{"compound": "am-In₂O₃", "system": "O atom (bonded to 3 In; 3.83 Å from the defect) at two interstitial H from a split H2 (charge 0; as one H on metal and a hydroxyl; the metals nearest to either H are In at 1.9 Å, In at 2.1 Å, In at 2.6 Å, In at 2.6 Å and In at 3.1 Å)", "method": "r2SCAN", "remark": "such values missed their lab check; a learned potential made the glass; includes a lasting rearrangement of the glass", "¹⁷O quadrupolar coupling constant C_Q [MHz]": 2.89, "quadrupolar asymmetry": 0.39}
{"compound": "amorphous indium gallium oxide with an atomic In:Ga ratio of 3:1", "system": "O atom (bonded to 4 In; 2.79 Å from the defect) at interstitial H (charge +1; as a hydroxyl; nearest metals In at 2.4 Å, In at 2.4 Å, In at 2.8 Å, In at 2.9 Å and In at 2.9 Å)", "method": "HSE06 on r2SCAN geometries", "remark": "such values missed their lab check; a learned potential made the glass", "¹⁷O quadrupolar coupling constant C_Q [MHz]": -2.34}
{"compound": "amorphous indium zinc oxide with an atomic In:Zn ratio of 1:5", "system": "O atom (bonded to 4 Zn at 1.93 to 2.03 Å), sample 3, generated by quenching, no defect introduced", "method": "LAK on r2SCAN geometries", "remark": "such values missed their lab check; a learned potential made the glass", "¹⁷O quadrupolar coupling constant C_Q [MHz]": 2.84}
{"compound": "amorphous In-Zn oxide (In:Zn = 5:1)", "system": "O atom (bonded to 4 In; 3.94 Å from the defect) at an O vacancy (charge 0; the missing O was bonded to 3 In; nearest metals In at 1.8 Å, In at 1.9 Å, In at 2.2 Å, Zn at 3.4 Å and Zn at 3.5 Å)", "method": "HSE06 on r2SCAN geometries", "remark": "such values missed their lab check; a learned potential made the glass; it may ionize in a larger cell; includes a lasting rearrangement of the glass", "¹⁷O quadrupolar coupling constant C_Q [MHz]": -3.07}
{"compound": "amorphous In-Zn oxide (In:Zn = 2:1)", "system": "O atom (bonded to 3 In at 2.06 to 2.09 Å), defect-free, quenched sample 8", "method": "r2SCAN with semicore states", "remark": "such values missed their lab check; a learned potential made the glass", "¹⁷O quadrupolar coupling constant C_Q [MHz]": 5.16}
{"compound": "In-Ga-Zn oxide (amorphous, 1:4:1 metal atomic ratio)", "system": "O atom (bonded to 1 In and 2 Ga at 1.88 to 2.08 Å), sample 7, generated by quenching, no defect introduced", "method": "r2SCAN with semicore states", "remark": "such values missed their lab check; a learned potential made the glass", "¹⁷O quadrupolar coupling constant C_Q [MHz]": 4.63}
{"compound": "amorphous In-Ga-Zn oxide (In:Ga:Zn = 4:1:1)", "system": "O atom (bonded to 2 In and 1 Ga; 2.97 Å from the defect) at an O vacancy (charge 0; the missing O was bonded to 3 In and 1 Zn; nearest metals In at 1.9 Å, In at 2.2 Å, Zn at 2.5 Å, In at 2.6 Å and Ga at 3.2 Å)", "method": "HSE06 on r2SCAN geometries", "remark": "such values missed their lab check; a learned potential made the glass", "¹⁷O quadrupolar coupling constant C_Q [MHz]": 4.15}
{"compound": "amorphous In-Ga-Zn oxide (In:Ga:Zn = 2:3:1)", "system": "O atom (bonded to 1 In, 1 Ga and 1 Zn at 1.84 to 2.08 Å), defect-free, quenched sample 4", "method": "LAK on r2SCAN geometries", "remark": "such values missed their lab check; a learned potential made the glass", "¹⁷O quadrupolar coupling constant C_Q [MHz]": 3.49}
{"compound": "amorphous gallium zinc oxide with an atomic Ga:Zn ratio of 1:2", "system": "O atom (bonded to 1 Ga and 2 Zn at 1.80 to 1.95 Å), sample 7, generated by quenching, no defect introduced", "method": "LAK on r2SCAN geometries", "remark": "such values missed their lab check; a learned potential made the glass", "¹⁷O quadrupolar coupling constant C_Q [MHz]": 4.55}
{"compound": "amorphous indium gallium oxide with an atomic In:Ga ratio of 2:1", "system": "O atom (bonded to 3 In and 1 Ga; 3.03 Å from the defect) at an O vacancy holding one H (charge +1; as H on metal; the missing O was bonded to 4 In; nearest metals In at 2.2 Å, In at 2.2 Å, In at 2.4 Å, In at 2.6 Å and In at 3.6 Å)", "method": "HSE06 on r2SCAN geometries", "remark": "such values missed their lab check; a learned potential made the glass", "¹⁷O quadrupolar coupling constant C_Q [MHz]": 3.03}
{"compound": "In-Ga-Zn oxide (amorphous, 3:1:1 metal atomic ratio)", "system": "O atom (bonded to 2 In, 1 Ga and 1 Zn; 3.59 Å from the defect) at an O vacancy holding two H (charge +2; as one H on metal and a hydroxyl; the missing O was bonded to 3 In and 1 Zn; nearest metals In at 2.1 Å, In at 2.2 Å, Zn at 2.7 Å, In at 2.7 Å and Zn at 2.9 Å)", "method": "r2SCAN", "remark": "such values missed their lab check; a learned potential made the glass", "¹⁷O quadrupolar coupling constant C_Q [MHz]": 2.06, "quadrupolar asymmetry": 0.78}
{"compound": "In-Ga-Zn oxide (amorphous, 3:2:1 metal atomic ratio)", "system": "O atom (bonded to 1 In and 2 Zn; 2.82 Å from the defect) at interstitial H (charge +1; as a hydroxyl; nearest metals Ga at 2.4 Å, Zn at 2.5 Å, Ga at 2.8 Å, Zn at 2.9 Å and Ga at 3.1 Å)", "method": "LAK on r2SCAN geometries", "remark": "such values missed their lab check; a learned potential made the glass", "¹⁷O quadrupolar coupling constant C_Q [MHz]": -4.06}
{"compound": "amorphous In-Ga-Zn oxide (In:Ga:Zn = 5:1:3)", "system": "O atom (bonded to 2 In and 1 Zn; to 2 In and 2 Zn without the defect; 2.77 Å from the defect) at interstitial H (charge +1; as a hydroxyl; nearest metals Zn at 2.4 Å, Zn at 2.5 Å, Zn at 2.5 Å, In at 2.6 Å and In at 2.7 Å)", "method": "LAK on r2SCAN geometries", "remark": "such values missed their lab check; a learned potential made the glass; the structure isn't a minimum in HSE06; includes a lasting rearrangement of the glass", "¹⁷O quadrupolar coupling constant C_Q [MHz]": 4.06}
{"compound": "amorphous gallium zinc oxide with an atomic Ga:Zn ratio of 1:1", "system": "O atom (bonded to 4 Zn; 3.11 Å from the defect) at an O vacancy with one H 2.8 Å away (charge -1; as H on metal; the missing O was bonded to 2 Ga and 1 Zn; the metals nearest to the vacant site are Ga at 1.5 Å, Zn at 1.9 Å, Ga at 2.1 Å, Zn at 3.3 Å and Ga at 3.4 Å)", "method": "r2SCAN", "remark": "such values missed their lab check; a learned potential made the glass; metals trap two of the electrons", "¹⁷O quadrupolar coupling constant C_Q [MHz]": -2.00, "quadrupolar asymmetry": 0.42}
{"compound": "am-Ga₂O₃", "system": "O atom (bonded to 3 Ga; 3.93 Å from the defect) at interstitial H (charge +1; as a hydroxyl; nearest metals Ga at 2.4 Å, Ga at 2.4 Å, Ga at 2.6 Å, Ga at 2.7 Å and Ga at 3.4 Å)", "method": "r2SCAN", "remark": "such values missed their lab check; a learned potential made the glass", "¹⁷O quadrupolar coupling constant C_Q [MHz]": 5.88, "quadrupolar asymmetry": 0.31}
{"compound": "amorphous gallium zinc oxide with an atomic Ga:Zn ratio of 1:5", "system": "O atom (bonded to 2 Ga and 1 Zn; 3.14 Å from the defect) at an O vacancy (charge +2; the missing O was bonded to 1 Ga and 3 Zn; nearest metals Ga at 2.0 Å, Zn at 2.1 Å, Zn at 2.6 Å, Zn at 2.7 Å and Ga at 3.2 Å)", "method": "HSE06 on r2SCAN geometries", "remark": "such values missed their lab check; a learned potential made the glass", "¹⁷O quadrupolar coupling constant C_Q [MHz]": 4.90}
{"compound": "amorphous Ga-Zn oxide (Ga:Zn = 2:1)", "system": "O atom (bonded to 1 Ga and 3 Zn; 2.39 Å from the defect) at an O vacancy holding two H (charge 0; as two H on metals; the missing O was bonded to 2 Ga and 1 Zn; nearest metals Ga at 1.7 Å, Ga at 1.9 Å, Zn at 2.0 Å, Zn at 3.0 Å and Ga at 3.1 Å)", "method": "HSE06 on r2SCAN geometries", "remark": "such values missed their lab check; a learned potential made the glass", "¹⁷O quadrupolar coupling constant C_Q [MHz]": 2.36}
{"compound": "amorphous indium gallium oxide with an atomic In:Ga ratio of 1:5", "system": "O atom (bonded to 3 Ga; 2.23 Å from the defect) at interstitial H (charge -1; as a hydroxyl; nearest metals Ga at 2.5 Å, In at 2.7 Å, Ga at 2.7 Å, Ga at 2.9 Å and Ga at 2.9 Å)", "method": "LAK on r2SCAN geometries", "remark": "such values missed their lab check; a learned potential made the glass; metals trap two of the electrons, and in HSE06 such forms are almost never as stable as charge +1", "¹⁷O quadrupolar coupling constant C_Q [MHz]": 4.04}
{"compound": "In-Ga-Zn oxide (amorphous, 10:1:1 metal atomic ratio)", "system": "O atom (bonded to 3 In; 3.03 Å from the defect) at an O vacancy with one H 3.6 Å away (charge -1; as H on metal; the missing O was bonded to 3 In and 1 Zn; the metals nearest to the vacant site are In at 1.7 Å, In at 2.0 Å, In at 2.3 Å, In at 3.5 Å and In at 3.9 Å)", "method": "r2SCAN", "remark": "such values missed their lab check; a learned potential made the glass; it may ionize in a larger cell; metals trap two of the electrons, and in HSE06 such forms are almost never as stable as charge +1", "¹⁷O quadrupolar coupling constant C_Q [MHz]": 2.80, "quadrupolar asymmetry": 0.35}
{"compound": "amorphous indium zinc oxide with an atomic In:Zn ratio of 1:2", "system": "O atom (bonded to 2 In and 2 Zn; 2.68 Å from the defect) at an O vacancy holding one H (charge +1; as H on metal; the missing O was bonded to 2 In and 2 Zn; nearest metals Zn at 1.9 Å, In at 2.3 Å, Zn at 2.6 Å, In at 2.7 Å and Zn at 3.1 Å)", "method": "r2SCAN", "remark": "such values missed their lab check; a learned potential made the glass", "¹⁷O quadrupolar coupling constant C_Q [MHz]": -1.61, "quadrupolar asymmetry": 0.29}
{"compound": "In-Ga-Zn oxide (amorphous, 1:3:6 metal atomic ratio)", "system": "O atom (bonded to 1 Ga and 2 Zn; 2.86 Å from the defect) at an O vacancy holding one H (charge +1; as H on metal; the missing O was bonded to 1 Ga and 2 Zn; nearest metals Zn at 1.8 Å, Ga at 1.8 Å, Ga at 2.8 Å, Zn at 2.9 Å and Zn at 3.4 Å)", "method": "r2SCAN", "remark": "such values missed their lab check; a learned potential made the glass", "¹⁷O quadrupolar coupling constant C_Q [MHz]": -3.53, "quadrupolar asymmetry": 0.71}
{"compound": "amorphous In-Ga-Zn oxide (In:Ga:Zn = 1:1:4)", "system": "O atom (bonded to 2 In, 1 Ga and 1 Zn; 2.89 Å from the defect) at an O vacancy with one H 3.6 Å away (charge -1; as H on metal; the missing O was bonded to 2 In and 2 Zn; the metals nearest to the vacant site are In at 1.8 Å, In at 2.1 Å, Zn at 2.3 Å, Zn at 2.4 Å and In at 3.5 Å)", "method": "LAK on r2SCAN geometries", "remark": "such values missed their lab check; a learned potential made the glass; it may ionize in a larger cell; metals trap two of the electrons, and in HSE06 such forms are almost never as stable as charge +1", "¹⁷O quadrupolar coupling constant C_Q [MHz]": -1.74}
{"compound": "amorphous gallium zinc oxide with an atomic Ga:Zn ratio of 5:1", "system": "O atom (bonded to 2 Ga and 1 Zn; 3.46 Å from the defect) at an O vacancy holding two H (charge +2; as one H on metal and a hydroxyl; the missing O was bonded to 3 Ga; nearest metals Ga at 1.9 Å, Ga at 2.0 Å, Ga at 2.1 Å, Zn at 3.0 Å and Ga at 3.1 Å)", "method": "LAK on r2SCAN geometries", "remark": "such values missed their lab check; a learned potential made the glass", "¹⁷O quadrupolar coupling constant C_Q [MHz]": 5.21}
{"compound": "amorphous indium gallium oxide with an atomic In:Ga ratio of 1:2", "system": "O atom (neighbours Ga at 2.09 Å (which has 5 O), In at 2.15 Å (5 O), In at 2.18 Å (6 O), In at 2.23 Å (6 O); 2.95 Å from the defect) at interstitial H (charge -1; as H on metal; nearest metals In at 1.9 Å, In at 2.0 Å, Ga at 3.2 Å, Ga at 3.2 Å and In at 3.5 Å)", "method": "LAK on r2SCAN geometries", "remark": "such values missed their lab check; a learned potential made the glass; usually not the lowest form at this charge; includes a lasting rearrangement of the glass", "¹⁷O quadrupolar coupling constant C_Q [MHz]": 2.47, "quadrupolar asymmetry": 0.78}
{"compound": "In-Ga-Zn oxide (amorphous, 2:1:2 metal atomic ratio)", "system": "O atom (bonded to 2 In and 1 Zn; 2.97 Å from the defect) at an O vacancy holding one H (charge +1; as H on metal; the missing O was bonded to 2 In and 1 Zn; nearest metals In at 2.0 Å, Zn at 2.1 Å, In at 2.1 Å, Zn at 2.9 Å and Ga at 3.6 Å)", "method": "LAK on r2SCAN geometries", "remark": "such values missed their lab check; a learned potential made the glass", "¹⁷O quadrupolar coupling constant C_Q [MHz]": 4.47}
{"compound": "In-Ga-Zn oxide (amorphous, 4:2:3 metal atomic ratio)", "system": "O atom (bonded to 1 In, 1 Ga and 1 Zn; 2.89 Å from the defect) at an O vacancy with one H 2.2 Å away (charge -1; as H on metal; the missing O was bonded to 1 In, 1 Ga and 2 Zn; the metals nearest to the vacant site are Zn at 1.4 Å, Ga at 1.5 Å, Zn at 2.0 Å, In at 2.4 Å and Zn at 3.4 Å)", "method": "LAK on r2SCAN geometries", "remark": "such values missed their lab check; a learned potential made the glass; it may ionize in a larger cell; metals trap two of the electrons, and in HSE06 such forms are almost never as stable as charge +1", "¹⁷O quadrupolar coupling constant C_Q [MHz]": 5.20}
{"compound": "amorphous InGaZnO4", "system": "O atom (bonded to 1 In and 3 Zn; 3.48 Å from the defect) at interstitial H (charge +1; as a hydroxyl; nearest metals Zn at 2.6 Å, In at 2.6 Å, Ga at 2.6 Å, In at 2.7 Å and Zn at 2.8 Å)", "method": "r2SCAN", "remark": "such values missed their lab check; a learned potential made the glass; includes a lasting rearrangement of the glass", "¹⁷O quadrupolar coupling constant C_Q [MHz]": -2.23, "quadrupolar asymmetry": 0.65}
{"compound": "amorphous indium gallium oxide with an atomic In:Ga ratio of 1:1", "system": "O atom (bonded to 3 Ga at 1.85 to 1.95 Å), sample 5, generated by quenching, no defect introduced", "method": "LAK on r2SCAN geometries", "remark": "such values missed their lab check; a learned potential made the glass", "¹⁷O quadrupolar coupling constant C_Q [MHz]": 4.78}
{"compound": "amorphous indium zinc oxide with an atomic In:Zn ratio of 1:3", "system": "O atom (neighbours Zn at 1.87 Å (which has 4 O), Zn at 1.88 Å (4 O), Zn at 1.93 Å (4 O); 2.94 Å from the defect) at an O vacancy (charge 0; the missing O was bonded to 2 In and 1 Zn; nearest metals In at 2.0 Å, In at 2.1 Å, Zn at 2.6 Å, Zn at 2.8 Å and Zn at 3.4 Å)", "method": "r2SCAN", "remark": "such values missed their lab check; a learned potential made the glass; it may ionize in a larger cell", "¹⁷O quadrupolar coupling constant C_Q [MHz]": 3.49, "quadrupolar asymmetry": 0.78}
{"compound": "amorphous In-Ga-Zn oxide (In:Ga:Zn = 2:1:3)", "system": "O atom (bonded to 1 In, 1 Ga and 1 Zn; 3.98 Å from the defect) at two interstitial H from a split H2 (charge 0; as one H on metal and a hydroxyl; the metals nearest to either H are Zn at 1.7 Å, Zn at 1.8 Å, Zn at 2.2 Å, In at 2.6 Å and In at 2.8 Å)", "method": "LAK on r2SCAN geometries", "remark": "such values missed their lab check; a learned potential made the glass; the sign means little, as η is near 1", "¹⁷O quadrupolar coupling constant C_Q [MHz]": -3.93}
{"compound": "In-Ga-Zn oxide (amorphous, 5:1:6 metal atomic ratio)", "system": "O atom (bonded to 1 In and 3 Zn; 3.08 Å from the defect) at an O vacancy (charge 0; the missing O was bonded to 3 In and 1 Zn; nearest metals Zn at 1.6 Å, In at 2.1 Å, In at 2.3 Å, In at 2.8 Å and In at 2.9 Å)", "method": "LAK on r2SCAN geometries", "remark": "such values missed their lab check; a learned potential made the glass", "¹⁷O quadrupolar coupling constant C_Q [MHz]": -2.45}